{"formula": "the reaction Ir(CH2CHCH2)(CO)3* → Ir(CO)3* + CH2CHCH2* on Al/Ir-terminated IrAl(110)", "xc": "rev-vdW-DF2", "Ir-C distance in the transition state (breaking bond) [Å]": 3.47, "magnitude of the transition state's imaginary frequency (rigid slab) [cm-1]": 49, "net Bader charge on the adsorbate in the transition state [e]": -1.25, "zero-point correction to the forward barrier [eV]": -0.05}
{"formula": "WBr⁻ formation by gas-phase elimination of atomic Br from WBr2⁻", "xc": "ωB97M-V//ωB97X-D3(BJ)", "remark": "not checked against measurements; includes a large, rough spin-orbit shift; a ground state's spin is unsure", "dissociation energy at 0 K [eV]": 4.11}
{"formula": "pair of neutral O and Cr atoms in vacuum", "case": "lowest electronic state found, relative to the separate atoms", "xc": "scalar-relativistic ωB97M-V", "remark": "not checked against measurements", "interaction energy (0.9 Å apart) [eV]": 34.97, "interaction energy (1 Å apart) [eV]": 18.71, "interaction energy (1.1 Å apart) [eV]": 8.593, "interaction energy (1.2 Å apart) [eV]": 2.444, "interaction energy (1.3 Å apart) [eV]": -1.053, "interaction energy (1.4 Å apart) [eV]": -3.111}
{"formula": "monoclinic HfO2", "sg": "P21/c", "case": "In on Hf's site next to a vacancy of O, on the O site with 3 Hf neighbours at a mean 2.08 Å, net spin 0 μB at charge -1 and 1 μB at charge -2", "xc": "HSE06", "remark": "such barriers missed their lab check, and real ones can be far lower", "classical capture barrier from the configuration-coordinate curves (electron capture at charge -1) [eV]": 0.11}
{"formula": "Cu", "sg": "Fm-3m, #225", "case": "C_i–S_Cu defect pair, 108-site supercell", "xc": "PBEsol on rescaled r²SCAN geometries", "remark": "not checked against measurements; only an order of magnitude, with no vibrational entropy", "log10 of the equilibrium pairing constant (the pairs' concentration over the product of the lone atoms', all per host atom, in dilute solution at 100 °C)": 1.9, "log10 of the equilibrium pairing constant (the pairs' concentration over the product of the lone atoms', all per host atom, in dilute solution at 400 °C)": 1.5}
{"formula": "dimer-reconstructed Si(100)-(2×1) surface with each dimer atom capped by one H", "case": "etch step (*Ge)2(*SiH)SiF + HF(g) + H2O(g) → (*Ge)2SiF2 + *SiH2 + H2O(g) (HF breaking the Si-Si dimer bond, with H2O as the proton's relay; Ge in place of two of the site's Si neighbours), 1.18 nm² cell", "xc": "r²SCAN+rVV10", "Si-F distance at the transition state (a bond that the reaction forms) [Å]": 1.67, "O-H distance at the transition state (a bond that the reaction forms) [Å]": 1.01, "Si-H distance at the transition state (a bond that the reaction forms) [Å]": 2.09, "F-H distance at the transition state (a bond that the reaction breaks) [Å]": 1.53, "O-H distance at the transition state (a bond that the reaction breaks) [Å]": 1.05, "Si-Si distance at the transition state (a bond that the reaction breaks) [Å]": 3.27}
{"formula": "H2O⁺ + InCl + 2e⁻ fragmentation channel of gas-phase InCl(OH2) under electron impact", "xc": "ωB97M-V//ωB97X-D3(BJ)", "remark": "not checked against measurements", "thermochemical threshold energy at 0 K [eV]": 12.84}
{"formula": "Al3Ti", "sg": "I4/mmm", "case": "(102) surface, axes: 3.8 × 3.8 × 8.6 Å", "xc": "optB88-vdW//rev-vdW-DF2", "remark": "not checked against measurements", "work function [eV]": 4.17}
{"formula": "an extra Ta atom in amorphous Ta75Si25", "case": "relaxed from the largest voids, mean over sites", "xc": "PBEsol on r²SCAN geometries", "remark": "not checked against measurements; a learned potential made the glass", "solution energy (against bulk Ta) [eV]": 1.47}
{"formula": "reaction Ru(cymene)(tmm)(g) + 14 (CH3)2NNH2(g) → Ru(s) + 14 CH3NCH2(g) + 14 HCN(g) + 24 H2(g)", "case": "cymene: p-cymene, tmm: trimethylenemethane", "xc": "optB88-vdW//rev-vdW-DF2", "remark": "this method missed its lab check, putting depositions too far uphill", "electronic reaction energy [eV]": 24.44, "reaction free energy with each gas at 1 bar (200 °C) [eV]": -8.20, "reaction free energy with each gas at 1 bar (300 °C) [eV]": -13.55, "reaction free energy with each gas at 1 bar (400 °C) [eV]": -18.98}
{"formula": "CoAl", "sg": "Pm-3m, #221", "case": "freestanding 1.84-nm-thick (100)-oriented thin film, 13 atomic layers, both faces Al-terminated, 300 K, current along [010]", "xc": "PBEsol", "remark": "not checked against measurements", "ballistic conductance per width [G₀/nm]": 13.6, "ballistic conductance per cross-sectional area [×10¹⁵ S/m²]": 0.576, "ratio to the bulk's ballistic conductance per area": 1.18, "ratio to the bulk's conductivity (at the same constant relaxation time)": 1.12, "share of the ballistic conductance in the majority spin channel [%]": 66}
{"formula": "Ir(111) slab with a p(2×2) array of O adatoms in threefold fcc positions (¼ monolayer)", "case": "C atom (bonded to H, C and 2 Co, and to Ir of the surface) of intact adsorbed dicobalt hexacarbonyl tert-butylacetylene, coverage 0.98 per nm²", "xc": "RPBE ΔSCF on r²SCAN+rVV10 geometries", "remark": "its lab check passed, but had no case like this; at best metastable, as a reacted form is lower", "core-level C 1s binding energy (from the Fermi level, calibrated to one measured line) [eV]": 284.37}
{"formula": "vapor-phase elimination of atomic O from SnO(OH) to give Sn(OH)", "xc": "ωB97M-V//ωB97X-D3(BJ)", "remark": "not checked against measurements", "bond dissociation energy at 0 K [eV]": 3.54}
{"formula": "Hf-O hydrolysis step in acidic wet etching of HfO2 (modeled by the Hf(OH)3-OHf(OH)3 cluster) with aqueous H3O⁺", "case": "3 further explicit waters, etchant at 1 mol/L, hydrolysis", "xc": "PBE0-D3(BJ)/SMD//B3LYP-D4", "remark": "this method missed its lab check; the metal has fewer neighbors than in many solids, so may react far more easily than its film; the metal may hold too few waters; ωB97M-V's barriers on metals are below measured ones; forms with a further bridge, which can be much lower, were left out", "Gibbs energy barrier at 25 °C (largest rise from the reactants or any minimum reached first) [kJ/mol]": 60.2, "log10 of the Eyring rate per bond in s⁻¹ (25 °C, 1 mol/L of etchant)": 2.3}
{"formula": "gas-phase dissociation SiMe3(NMe2)⁺ → SiMe3⁺ + NMe2", "xc": "ωB97M-V//ωB97X-D3(BJ)", "remark": "not checked against measurements", "dissociation energy at 0 K [eV]": 2.66}
{"formula": "SiOCH model surface of methylated a-SiO2 (2.8 Si-CH3/nm², 1.4 OH/nm²)", "case": "trimethoxy(phenyl)silane adsorbed, 1.45 nm² cell", "xc": "r²SCAN+rVV10", "remark": "not checked against measurements; one patch of a glass that a learned potential made; the slab may have a lower form", "molecular adsorption energy (negative if bound) [eV]": -1.13}
{"formula": "clean cobalt (0001) surface", "case": "reaction HfCp(OMe)3 → C8H13HfO3* + H* (by C-H scission; HfCp(OMe)3 = (cyclopentadienyl)trimethoxohafnium), 0.84 nm² cell, gas at 10 Pa", "xc": "transition-state theory on optB88-vdW//r²SCAN+rVV10", "remark": "r2SCAN+rVV10 missed its lab check on sticking probabilities; crowded by its periodic images", "Arrhenius activation energy of the reaction from the adsorbed state (250 °C) [eV]": 0.56, "log10 of the rate constant of the reaction from the adsorbed state in s⁻¹ (250 °C)": 7.6, "log10 of the reverse rate constant in s⁻¹ (250 °C)": 5.8, "log10 of the reaction probability per collision (250 °C)": 0.0}
{"formula": "N on O's site in amorphous InGaZnO4 (cooled at 270 K/ps)", "case": "at an O site originally bonded to Zn at 1.87 Å, Zn at 1.98 Å, In at 2.08 Å, In at 2.22 Å, Fermi level at the conduction band minimum, against ½N2 and ½O2", "xc": "HSE06", "remark": "a learned potential made the glass; not checked against measurements, and a related check on crystals missed; a single hole may be bound too weakly; one site in one model", "formation energy (charge 0) [eV]": 4.98}
{"formula": "bulk GaN (P63mc) in which silicon occupies 2.78% of the gallium positions (impurity density 1.2×10²¹ cm⁻³)", "case": "periodic array of neutral dopants, at the undoped r2SCAN lattice, no spin-orbit coupling", "xc": "HSE06 on r²SCAN geometries", "remark": "this method missed its lab check", "theoretical change in the band gap (undoped host with as many electrons in jellium) [eV]": -0.132, "rise of the absorption edge (undoped host with as many electrons in jellium) [eV]": 1.437, "optical effective mass (undoped host with as many electrons in jellium) [m_e]": 0.436, "unscreened plasma energy (undoped host with as many electrons in jellium) [eV]": 1.96}
{"formula": "clean molybdenum (110) surface", "case": "reaction BuCN → C5H8N* + H* (by C-H scission; BuCN = pentanenitrile), 1.12 nm² cell", "xc": "RPBE//r²SCAN+rVV10", "remark": "not checked against measurements", "reaction energy (from the separated reactants to the adsorbed products, with the surface annealed) [eV]": -1.57}
{"formula": "gaseous CdI2 in the saturated vapor over solid CdI2", "case": "layered structure, space group P-3m1, 1 formula unit per primitive cell", "xc": "rev-vdW-DF2", "remark": "this method missed its lab check on differences between like compounds; melting and decomposition are ignored; this functional's sublimation energies depend on the pseudopotentials", "mole fraction (at the temperature where the vapor pressure is 1 Torr)": 0.99}
{"formula": "a free-standing (011) film of 7 cation layers cut from antipolar orthorhombic (Pbca) ZrO2", "case": "indexed on a 10.1 × 5.3 × 5.1 Å cell, bare", "xc": "r²SCAN+rVV10", "remark": "the same calculation in HSE06 missed its lab check; the k-mesh can miss a band edge", "ionisation energy (from the bulk band edge, mean of both faces) [eV]": 6.87}
{"formula": "amorphous Ga-Zn oxide (Ga:Zn = 2:1)", "case": "O atom (bonded to 3 Ga; to 4 Ga without the defect; 3.75 Å from the defect) at an O vacancy holding two H (charge 0; as two H on metals; the missing O was bonded to 3 Ga; nearest metals Ga at 1.6 Å, Ga at 2.2 Å, Ga at 3.1 Å, Zn at 3.2 Å and Ga at 3.3 Å)", "xc": "LAK on r²SCAN geometries", "remark": "such values missed their lab check; a learned potential made the glass", "quadrupole coupling C_Q of ¹⁷O [MHz]": 4.40}
{"formula": "amorphous Si3N4 with 4.3×10¹⁴ cm⁻² NH2 and 4.3×10¹⁴ cm⁻² NH", "case": "BCl3 adsorbed, 1.16 nm² cell", "xc": "rev-vdW-DF2//r²SCAN+rVV10", "remark": "not checked against measurements; includes a surface proton's move; one patch of a glass that a learned potential made; the slab has a lower form", "molecular adsorption energy (negative if bound) [eV]": -1.74}